r²SCAN run on ScZr4Se8 in R-3m finished: bulk modulus = 57 GPa
r²SCAN run on CdSiN₂ in Pna2₁ finished: bulk modulus = 190 GPa
r2SCAN+rVV10 run on AlHf4N3 in P63/mmc finished: bulk modulus = 209 GPa
r²SCAN run on MnRu₆Si₅ in P3̄m1 finished: bulk modulus = 266 GPa
r²SCAN run on Li₇Mg₆ in R3̄m finished: bulk modulus = 25 GPa
r2SCAN+U run on LiY₅Mo₂O₁₂ in Cm finished: bulk modulus = 163 GPa
r2SCAN+rVV10 run on Bi₂Se in P3̄m1 finished: bulk modulus = 37 GPa
r²SCAN run on TcIr₃ in P6₃/mmc finished: bulk modulus = 373 GPa
r²SCAN run on pyrochlore iridate Nd₂Ir₂O₇ finished: bulk modulus = 201 GPa
r2SCAN+U run on K4Ni3O6 in P1 finished: bulk modulus = 42 GPa
r2SCAN+rVV10 run on Ba2Zr3S8 in C2/m finished: bulk modulus = 53 GPa
r²SCAN run on CuHgTe2 in I-42d finished: bulk modulus = 50 GPa
r2SCAN+rVV10 run on LaPt₄In₆ in I4̄2m finished: bulk modulus = 113 GPa
r²SCAN run on GdCoGa₂ in Cmcm finished: bulk modulus = 91 GPa
r²SCAN run on AlTaO₄ in I4₁md finished: bulk modulus = 238 GPa
r2SCAN+rVV10 run on BaCdCl₄ in P4/nbm finished: bulk modulus = 34 GPa